Simulation summary

r2SCAN+U predicts that tetragonal iron phosphate (space group I-4, no. 82) has an electron effective mass of 16.00 m₀.
r2SCAN predicts that monoclinic Ca3La2Ru2 (space group C2/m, no. 12) has a shortest La–Ru bond length of 2.54 Å and a shortest Ca–Ru bond length of 3.10 Å.
HSE06 predicts that monoclinic C16H18 (space group C2/c, no. 15) has a calculated min. direct gap of 5.11 eV and a calculated fundamental gap including spin–orbit effects of 5.08 eV.
r2SCAN gives NdCrS3 (space group Pnma) (remark: 4f levels left out; 4f moments left out) a ∂Eg/∂p of -8.1 meV/GPa, a calculated band-gap deformation potential dE_g/d ln V of 0.76 eV, a calculated volume deformation potential of the minimum direct band gap of 0.76 eV, a volume dependence of the magnetic moment, ∂ln m/∂ln V of 0.31 and a bulk modulus −V(∂P/∂V) of 93.6 GPa.
r2SCAN+rVV10 predicts that monoclinic RbZrCl5 (space group C2/c, no. 15) has a shortest Zr–Cl bond length of 2.41 Å and a shortest Rb–Cl bond length of 3.25 Å.
r2SCAN shifted to the HSE06 gap predicts that monoclinic SrCF (space group C2/m, no. 12) has a long-wavelength refractive index of 1.67, an optical permittivity ε_opt of 2.80, a refractive index at a wavelength of 589 nm of 1.70, a zero-frequency electronic birefringence Δn(0) of 0.155, a Δn(589 nm) of 0.172 and a νd of 39.
r2SCAN+U+rVV10 predicts that orthorhombic MnBr2Cl (space group Pnna, no. 52) has a DOS(EF) of 0.39 per eV per atom.
r2SCAN predicts that orthorhombic Rb2PtRh2S4 (space group Fmmm, no. 69) has an abs(m_spin) on Rh (SOC) of 0.66 μB.
r2SCAN+rVV10 predicts that hexagonal CsTbS2 (space group P63/mmc, no. 194) has a single-crystal elastic constant C11 of 85.0 GPa, a single-crystal elastic constant C12 of 28.9 GPa, a single-crystal elastic constant C13 of 26.9 GPa, a single-crystal elastic constant C33 of 93.1 GPa and a single-crystal elastic constant C44 of 26.7 GPa.
r2SCAN gives cubic AgAuZnAl (space group F-43m, no. 216) an ε″ (interband, 3 eV) of 14 and an ε″ (interband, 5 eV) of 2.5.
HSE06 gives MnPd2O6 (space group Pnnm) a calculated Eg of 1.34 eV.
r2SCAN gives tetragonal Ta4Zn5 (space group I4/mmm, no. 139) a ρλ product along the least favorable axis of 25.5 ×10⁻¹⁶ Ω m².